First-principles data

According to r²SCAN ΔSCF, a metal with a share of the trapped electrons at an O vacancy holding one H (charge -1; with two electrons trapped on metals) in amorphous multicomponent oxide with In, Ga and Zn cations in a mole ratio of 1:1:4 (remark: not checked against measurements; a learned potential made the glass; some sites may ionize in a larger cell; some sites include a lasting rearrangement of the glass; most sites are probably less stable than at charge +1) has a dispersion (1 s.d.) of gallium 2p core-level shifts among the 7 such sites occupied by gallium of 0.45 eV. According to PBEsol on HSE06 geometries, interstitial Co in diamond cubic Si in Fd-3m (charge 0, spin 1/2, about D3d symmetry, nucleus: Co with 6 Si at 2.33 Å, part of the defect and with the most spin) (remark: not HSE06's ground state; another electronic state than HSE06's; not a gapped ground state in this method) has a net spin within the atom's Voronoi cell of 0.406 electrons. At the HSE06 level, interstitial Pd in tetragonal BaTiO3 in P4mm (remark: the perfect host is probably unstable at 0 K; a lower state may be missing; a further charge may be stable; a charge may not be stable; this method missed its lab check) shows a highest thermodynamically stable charge state of 3 e. At the PBEsol on HSE06 geometries level, $\mathrm{Mn_{Ga}}$-$\mathrm{Sn_{Ga}}$ in wurtzite GaN (charge +1, spin 2, about C1 symmetry, nucleus: Ga with 4 N at 1.94 to 1.95 Å, 3.18 Å from the atom with the most spin) (remark: the isotropic part lacks core polarization) shows a gallium-69 contact hyperfine constant of 20.2 MHz and an axial hyperfine coupling constant b of ⁶⁹Ga (with A∥ = a + 2b) of 1.48 MHz. At the PBEsol on HSE06 geometries level, $\mathrm{Si_{Y}}$-$\mathrm{V_{O}}$ in cubic Y$_2$O$_3$ (charge 0, spin 1/2, on the Y site with 6 O at a mean 2.28 Å, about C1 symmetry, nucleus: Y with 5 O at 2.17 to 2.33 Å, 3.95 Å from the atom with the most spin) (remark: this charge is never the stable one) shows a net spin within the atom's Voronoi cell of 0.085 electrons. According to r²SCAN on HSE06 geometries, a $\mathrm{Zn_{Al}}$ center in wurtzite AlN in P6$_3$mc (charge 0, spin 1/2, about C3v symmetry, nucleus: N with 4 Al at 1.89 to 1.90 Å, 2.92 Å from the atom with the most spin, mean of 3 alike) has a ¹⁴N quadrupole coupling constant e²qQ/h of 0.26 MHz and a net spin within the atom's Voronoi cell of 0.046 electrons. At the PBE0-D3(BJ)//ωB97X-D3(BJ) level, the gas-phase ion-pair formation e⁻ + Rh(iPr-amd)(C2H4) → Rh(iPr-amd)⁻ + C2H4⁺ + e⁻ (iPr-amd: N,N'-diisopropylacetamidinato) (remark: not checked against measurements; a ground state's spin is unsure) shows a thermodynamic threshold (T = 0 K) of 11.77 eV. At the transition-state theory on HSE06-D3(BJ)//r²SCAN+rVV10 with a ωB97M-V cluster correction level, the etch step (*Ge)(*Si)(*SiH)GeH + H2O(g) → (*Ge)(*SiH)GeH(OH) + *SiH (H2O breaking the Ge-Si back bond) on (100) surface of Si$_{0.5}$Ge$_{0.5}$ in the 2×1 reconstruction with one H at each end of every dimer (at the Ge that starts bonded to H at 1.54, Si at 2.40, Si at 2.46 and Ge at 2.44 Å, whose 2.40 Å bond breaks, 1.22 nm² cell) (remark: r2SCAN+rVV10 missed its lab check on barriers; one random arrangement of the alloy) shows a log10 of the reaction rate per free site in s⁻¹ from the gas phase at 1 Torr and 25 °C of -26.9, a log10 of the reaction rate per free site in s⁻¹ from the gas phase at 1 Torr and 250 °C of -14.4, a log10 of the reaction rate per free site in s⁻¹ from the gas phase at 1 Torr and 600 °C of -7.6, a log10 k (k in s⁻¹, reaction from the adsorbed state, 25 °C) of -21.4 and a log10 k (k in s⁻¹, reaction from the adsorbed state, 250 °C) of -7.5. According to rev-vdW-DF2, the reaction Ir(MeCp)(cod)* → Ir(cyclo[C(CH2)CHCHCHCH])(cod)* + H* on Ir(111) precovered with 3.7 NH per nm² (1.61 nm² cell, cod: 1,5-cyclooctadiene) (remark: the layer has a lower arrangement that the search missed; the search may have missed a lower arrangement of the layer) has a C-H bond length in the transition state (breaking bond) of 1.54 Å, a transition-state imaginary-mode wavenumber with immobile slab atoms, sign dropped of 758 cm⁻¹, a total net Bader charge of the adsorbed species in the TS geometry of -0.02 e and a ZPE correction to E$_a$,fwd of -0.16 eV. According to ωB97X-D3(BJ), the gas-phase addition MoOCl3 + Si2H6 → Mo(SiH3O)(SiH3)Cl3 has a Hirshfeld charge on Mo in the product of 0.62 e and a Hirshfeld charge q(Si) at the product's reaction site of 0.45 e. At the r2SCAN level, an unsaturated bond on a Ga atom bonded to three N atoms, close to the interface of Al$_2$O$_3$ on Al$_{0.25}$Ga$_{0.75}$N(0001) (0.9 Å into the Al0.25Ga0.75N from interface 1, the Ga face, (0001), of Al0.25Ga0.75N against Al2O3, total charge 0, reaction: among the atoms of Ga-F + H2O, a step that breaks Ga-F, O-Al, Al-F and O-H and forms O-H, Al-O and Al-F) (remark: one path at one site in one model; the reactants have a lower arrangement; not checked against measurements) shows an initial-state energy E$_{IS}$ referenced to the isolated neutral passivated dangling bond and H$_2$O(g) of 0.40 eV. At the ωB97M-V/SMD//B3LYP-D4 level, aqueous Ge–Ge hydrolysis of the germanium model cluster Ge(GeH$_3$)(OH)$_2$–GeH$_3$ (1 further explicit water, in pure water, an alternative to the lowest path found, direct path with no adduct) (remark: this method missed its lab check; ωB97M-V's barriers for Ge and SiGe are far above those from measured etch rates) shows a Δ‡G at 25 °C (greatest increase from the reactants or any preceding local minimum) of 158.6 kJ mol⁻¹. According to r2SCAN, a Ga atom (bonded to 4 O; 3.44 Å from the defect) at an O vacancy (charge 0; the missing O was bonded to 1 Ga and 2 Zn; nearest metals Zn at 1.4 Å, Ga at 1.7 Å, Zn at 1.9 Å, Ga at 3.1 Å and Ga at 3.4 Å) in a-Ga-Zn-O (cation ratio Ga:Zn = 1:1) (remark: not checked against measurements; a learned potential made the glass; with the core hole its sign may differ) has an initial-state Ga 1s core-level shift (CLS) from the mean Ga binding energy in the defect-free film of -0.11 eV and an initial-state Ga 1s core-level binding energy shift relative to the same atom in the defect-free structure of 0.07 eV. According to HSE06, interstitial P in Al4Sb3As in P-43m (an ordered alloy) has a d$_{min}$(P–Al), q = +1 of 2.26 Å and a d$_{min}$(P–Al), q = -1 of 2.31 Å. At the r2SCAN level, an O atom (bonded to 4 In; 2.96 Å from the defect) at interstitial H (charge +1; as a hydroxyl; nearest metals In at 2.5 Å, In at 2.6 Å, In at 2.6 Å, In at 2.7 Å and Ga at 2.8 Å) in amorphous multicomponent oxide with In, Ga and Zn cations in a mole ratio of 4:1:1 (remark: such values missed their lab check; a learned potential made the glass; the sign means little, as η is near 1) shows a C_Q(¹⁷O) of 1.25 MHz and a quadrupolar asymmetry parameter η$_Q$ of 0.94. According to optB88-vdW on rev-vdW-DF2 geometries, an ordered monolayer of the phosphonic acid C11H26NO3P (R-PO(OH)2 → RPO3H* + ½ H2, R = 11-aminoundecyl) on clean NiAl(110) surface (3.46 molecules per nm², 2 per cell) (remark: this kind of calculation missed its lab check; such changes were mostly too negative; noisy by about 0.05 eV) has a work function change upon coating of -1.84 eV. According to rev-vdW-DF2, Si(CH$_3$)$_3$(OH)* on W(110) has a ΔE$_{ZPE}$ upon adsorption of 0.01 eV, a sum of net atomic Bader charges over the adsorbate of -0.03 e, an adsorbate-induced work function change, one adsorbate per 1.14 nm² of -1.04 eV and a highest harmonic vibrational frequency of the adsorbate of 3478 cm⁻¹. At the G0W0@ωB97X-D3(BJ)//ωB97X-D3(BJ) level, gaseous ZrCl3(NEtMe) (name: trichloro(ethylmethylamido)zirconium) (remark: not checked against measurements) shows a binding energy of the occupied level numbered 1 from the HOMO, degenerate sets counted once of 9.5 eV, a binding energy of the occupied level numbered 2 from the HOMO, degenerate sets counted once of 11.5 eV, a binding energy of the occupied level numbered 3 from the HOMO, degenerate sets counted once of 11.5 eV, a binding energy of the occupied level numbered 4 from the HOMO, degenerate sets counted once of 11.8 eV, a binding energy of the occupied level numbered 5 from the HOMO, degenerate sets counted once of 11.9 eV and a binding energy of the occupied level numbered 6 from the HOMO, degenerate sets counted once of 12.3 eV. According to r²SCAN+rVV10, the etch step (*N)2Si(OH)2 + H2O(g) + H2O(g) → (*N)Si(OH)3 + *NH + H2O(g) (H2O breaking the Si-N back bond, with a second H2O as the proton's relay; once the site has reacted with 1 H2O; the site also has a dative bond to *NH2) on OH/NH-terminated β-Si$_3$N$_4$(0001) (6.0 OH/nm², 6.0 NH/nm²) (1.50 nm² cell) (remark: includes the relief of any strain from the step before; the surface is metastable, as it has a lower form) has a length of the newly formed Si–O bond in the product of 1.77 Å and a length of the newly formed N–H bond in the product of 1.04 Å. According to LC-ωPBE-D3(BJ)/SMD//B3LYP-D4, the aqueous oxidation of the Si-Si bond of SiH2-SiH2 in the ring SiH2(SiH2)5 (a cluster model of amorphous silicon) by peracetic acid (3 further explicit waters, etchant at 1 mol/L, one-step oxidation) (remark: this method missed its lab check) has a ΔG of the reactant complex vs. separated reactants (25 °C) of 27.6 kJ mol⁻¹, a ΔG$_{TS}$ relative to separated reactants, 2 Si-O bond formations, Si-Si scission, O-O scission and transfer of 4 H, 25 °C of 137.8 kJ mol⁻¹ and a ΔG$_{PC}$ relative to isolated reactants (T = 25 °C) of -449.5 kJ mol⁻¹. According to LAK on r²SCAN geometries, an In atom (bonded to 6 O; 2.53 Å from the defect) at an O vacancy (charge +2; the missing O was bonded to 2 In and 1 Ga; nearest metals Ga at 1.3 Å, In at 2.4 Å, In at 2.5 Å, Zn at 2.9 Å and In at 3.3 Å) in amorphous multicomponent oxide with In, Ga and Zn cations in a mole ratio of 10:1:1 (remark: such values missed their lab check, which had only other elements; a learned potential made the glass; includes a lasting rearrangement of the glass) has a ¹¹⁵In C_Q of 74 MHz. At the RPBE level, NbN in Fm$\bar{3}$m (under a constant hydrostatic pressure of 4 GPa, in tension along [111], other stresses relaxed, stress and strain counted from the hydrostatic state) (remark: in r2SCAN the structure is unstable, or nearly so, even before it's strained) shows a tensile stress (true) at 60% extension of 90.9 GPa. According to r²SCAN+rVV10, a top Mg atom (originally bonded to 3 O and 3 F) carrying 1 CH3 (the surface has 1 F fewer) on fluorinated MgO(111), with 13.1 F per nm² (1.22 nm² cell) has an atomic charge of Mg from Bader analysis of 1.75 e, a combined Bader charge of the ligands of -0.80 e, an outward displacement of the Mg atom of 0.02 Å, a shortest bond length between the Mg atom and the surface of 1.98 Å and a number of bonds anchoring the magnesium atom to the surface that remain of 5. At the r2SCAN level, an In atom (bonded to 6 O at 2.05 to 2.32 Å) in amorphous multicomponent oxide with In, Ga and Zn cations in a mole ratio of 1:3:2 (defect-free, quenched sample 6) (remark: such values missed their lab check, which had only other elements; a learned potential made the glass) shows a ¹¹⁵In C_Q of 210 MHz and a quadrupolar asymmetry parameter η$_Q$ of 0.78.